Calculated properties

r2SCAN+D3(BJ) run on monoclinic VHfS2Se2 (Cm), neutral missing S atom (Va_{S}) (next to 2 Hf and 1 V), 36-atom cell finished: density of states within about 0.4 eV of the Fermi energy = 0.301 states/eV per atom, spin polarization near EF = 90.85 %, total spin magnetic moment of the cell = 8 μB, highest spin magnetic moment among all atomic sites = 1.573 μB
MS0 run on orthorhombic rubidium bisulfide (Cmcm), neutral H self-interstitial (H_{i}), 24-atom cell, from the pure elements (remark: doubtful: it includes the strain energy of another functional's geometry) finished: E_f = 1.72 eV
DFT (PBEsol) run on orthorhombic ZnCaBaSe3 (Cmcm), La on the Ca site (LaCa), 1 in 6 finished: energy of substitution = 0.35 eV
HSE06 hybrid DFT run on tetragonal Al4CuIr5 (P4/mmm), (110) surface plane, 8.4 Å film finished: workfunction = 5.07 eV
r2SCAN+D3(BJ) run on rhombohedral InKSbH (R3m) finished: V/N = 28.6 Å3/atom
r2SCAN meta-GGA run on MgZrRhCu (F-43m), Sc substituting for Zr, 1 in 8 finished: energy of substitution = -0.23 eV
r2SCAN meta-GGA run on trigonal niobium(II) sulfide (P-3m1), B on the S site (BS), 1 in 18 (remark: doubtful) finished: energy of substitution = 1.19 eV
DFT (PBEsol) run on orthorhombic PtYbGe (Pnma), (001) surface plane, 11.2 Å film finished: density of states within about 0.2 eV of the Fermi energy = 2.163 states/eV per atom
rVV10 run on VWRhPt (Pmmm), Cu substituting for Pt, 1 in 8 finished: density of states within about 0.4 eV of the Fermi energy = 0.693 states/eV per atom
r2SCAN+D3(BJ) run on monoclinic AlAsSe3 (C2/m), neutral missing Se atom (VSe) (next to 2 Al and 1 As), 30-atom cell finished: average outward displacement of the defect's nearest neighbors = -0.021 angstrom, max. displacement of host atoms = 0.646 angstrom
DFT (PBEsol) run on tetragonal Sc3Y4 (I4/mmm), (101) surface plane, 6.8 Å film finished: surface energy γ = 1.20 J/m2
PET-OMat-S (machine-learned potential) run on tetragonal Ga3NP2 (I-4m2), (100) surface plane, 3.6 Å film finished: surface energy γ = 0.49 J/m2
r2SCAN+rVV10 run on orthorhombic Zn4NiPtSc2 (Amm2) finished: formation energy = -0.55 eV/atom
r2SCAN meta-GGA run on tetragonal Mn6GeSi (P4/mmm), neutral Ge antisite on the Mn site (GeMn) (next to 8 Mn and 4 Si), 32-atom cell, from the pure elements (remark: doubtful: the cells may be in different spin or electronic states, so their differences needn't come from the stated change) finished: E_f = -0.49 eV
DFT-LDA run on rhombohedral AlCrGaInO6 (R3) finished: V/N = 9.7 Å3/atom
r2SCAN+rVV10 run on monoclinic Ni3Pt4CoSi8 (Pm), neutral Co antisite on the Pt site (CoPt) (site 4 of 4), 32-atom cell, from the pure elements (remark: doubtful: it includes the strain energy of another functional's geometry) finished: E_f = 0.53 eV
HSE06 hybrid DFT run on Mg5In2Sn2, (001) film, about 12 Å thick (on the ordered crystal's own axes), with Cd for the outermost In finished: computed bandgap energy = 0.00 eV
PBEsol+DMFT run on tetragonal Mn4CaGe6 (I-42m), (001) surface plane, 13.1 Å film finished: long-time d-shell moment in the paramagnet (maximum over sites) = 2.219 μB, largest instantaneous d-electron local moment = 2.780 μB
SCAN+rVV10 run on rhombohedral Pd20Te7 (R-3), Se on the Te site (SeTe) (12-fold site), 1 in 14 finished: density of states within about 0.4 eV of the Fermi energy = 0.424 states/eV per atom
HSEsol run on monoclinic Ag5PdBa6 (C2/m), neutral Pd self-interstitial (Pd_{i}), 36-atom cell finished: density of states within about 0.4 eV of the Fermi energy = 0.643 states/eV per atom
DFT (PBEsol) run on LaN2 (C2/c) finished: bulk modulus K = 110 GPa
BLYP run on trigonal Al3Ga2NiSc3 (P31m) finished: density of states within about 0.4 eV of the Fermi energy = 0.339 states/eV per atom
r2SCAN meta-GGA run on Ta4SnC2As (P-6m2), (11-20) surface, 4.9 Å film finished: average nearest-neighbor distance = 2.266 angstrom, height difference between the highest and lowest nuclei in the film = 4.224 angstrom, shortest interatomic distance = 2.059 angstrom
HSE06 hybrid DFT run on tetragonal CuNiCo (P4mm), (110) surface plane, 5.2 Å film finished: net magnetization = 0.91 μ_B/atom
DFT (PBEsol) run on CaFeIrP2 (I-4m2), (100) surface, 3.9 Å film finished: density of states within about 0.2 eV of the Fermi energy = 0.775 states/eV per atom, spin polarization near EF = -15.52 %
rVV10 run on triclinic HMnCl3 (P-1), neutral missing Cl atom (VCl) (site 1 of 3), 30-atom cell (remark: not the ground state) finished: computed largest spacing between adjacent energy levels near the Fermi level = 1.207 eV, computed E_LUMO − E_HOMO = 1.207 eV
r2SCAN+rVV10 run on trirutile-type nickel tantalate, Mo on the Ni site (MoNi), 1 in 4 finished: total spin magnetic moment of the cell = 8 μB, highest spin magnetic moment among all atomic sites = 1.829 μB
r2SCAN+SOC run on monoclinic ScYSi3Ge3 (C2/m) (remark: doubtful: it includes the strain energy of another functional's geometry) finished: formation energy referenced to the C2/m phases of Y2Si3Ge3 and Sc2Si3Ge3 = 17.53 meV per atom
r2SCAN meta-GGA run on chalcopyrite zinc silicon diarsenide finished: Hill shear modulus = 49.17 GPa, Young's modulus (Voigt–Reuss–Hill average) = 121.9 GPa, second-order elastic constant C11 = 124.0 GPa, second-order elastic constant C12 = 52.98 GPa, second-order elastic constant C13 = 56.61 GPa, second-order elastic constant C33 = 121.2 GPa
PBEsol+D3(BJ) run on In7P3AsSb3 (Cm) finished: computed E_LUMO − E_HOMO = 0.000 eV
r2SCAN+rVV10 run on orthorhombic Ni3PtCo4 (Pmma), neutral Pt antisite on the Co site (PtCo) (site 1 of 2), 32-atom cell, from the pure elements (remark: doubtful: it includes the strain energy of another functional's geometry) finished: E_f = 0.07 eV
r2SCAN meta-GGA run on La3CoAl3Sn2 (P-62m), (10-10) surface, 6.4 Å film (remark: doubtful) finished: density of states within about 0.2 eV of the Fermi energy = 0.705 states/eV per atom